DFT results

* CN [Pnnm], -0.5% biaxial strain in the (010) plane: HSE06 calculated smallest direct gap 6.180 eV